DFT-HSE06 predicts that tetragonal ZrPdAg in I4mm, tetragonal has a D(E) averaged from about 0.2 eV below to about 0.2 eV above E$_F$ of 0.334 states/eV per atom and a mean magnitude of the group velocity on the Fermi surface of 5.982 10⁵ m/s.